First-principles data

ωB97M-V//ωB97X-D3(BJ) gives the gas-phase dissociation ZrHF⁻ → ZrF + H⁻ (remark: not checked against measurements; a ground state's spin is unsure) an energy of dissociation at 0 K of 3.02 eV.